Computed values

According to r2SCAN-D4//ωB97X-D3(BJ), the entrance-channel complex of the protolysis MoF6(g) + (CH3)2NNH2(g) → Mo(CH3N(CH3)NH)F5(g) + HF(g) (singlet state) (remark: not checked against measurements) has an enthalpy change from the free reactants at 298 K of -73.0 kJ/mol.

At the r2SCAN-D4//ωB97X-D3(BJ) level, the pre-reactive complex for gas-phase ligand exchange between TiF4 and Al(CH3)2Cl to form TiClF3 and Al(CH3)2F (singlet state) (remark: not checked against measurements) shows an enthalpy change from the free reactants at 298 K of -56.3 kJ/mol.

At the PW6B95-D3(BJ)//ωB97X-D3(BJ) level, the reactant complex of the gas-phase reaction MoCp2 + HOSiH2OSiH2OH → MoH(OSiH2OSiH2OH)Cp2 (triplet; second reactant: a molecular model of a pair of neighbouring silanols; surface modeled: silica) (remark: not checked against measurements) shows an enthalpy change from the free reactants at 298 K of -47.9 kJ/mol.

According to ωB97M-V//ωB97X-D3(BJ), an intermediate in the gas-phase ligand-exchange reaction Ga(CH3)3 + BH3 → GaH(CH3)2 + BH2CH3 (singlet state, old and new bonds both present) (remark: not checked against measurements) has an enthalpy change from the free reactants at 298 K of -109.1 kJ/mol.

According to PW6B95-D3(BJ)//ωB97X-D3(BJ), the reactant complex of the gas-phase reaction HfCpCl3 + Si(OH)2(OSiH3)2 → Hf(OSi(OH)(OSiH3)2)Cl3 + CpH (singlet; second reactant: a molecular model of a geminal silanol; surface modeled: silica) (remark: not checked against measurements) has an enthalpy change from the free reactants at 298 K of -69.5 kJ/mol.

At the PW6B95-D3(BJ)//ωB97X-D3(BJ) level, an intermediate in the gas-phase formation of Rh(SiH3)2Cl(CO) from RhCl(CO) and Si2H6 via oxidative addition (spin multiplicity 3, containing both old and new bonds) (remark: not checked against measurements) shows an enthalpy change from the free reactants at 298 K of -83.3 kJ/mol.

At the PW6B95-D3(BJ)//ωB97X-D3(BJ) level, the product complex of the gas-phase protolysis RuCp2 + HI → RuCpI + CpH (singlet) (remark: not checked against measurements) shows an enthalpy change from the free reactants at 298 K of 17.7 kJ/mol.

At the ωB97M-V//ωB97X-D3(BJ) level, an intermediate of the gas-phase ligand exchange AlCl3 + Al(N(CH3)2)3 → Al(N(CH3)2)Cl2 + Al(N(CH3)2)2Cl (singlet state, old and new bonds both present) (remark: not checked against measurements) shows an enthalpy change from the free reactants at 298 K of -208.7 kJ/mol.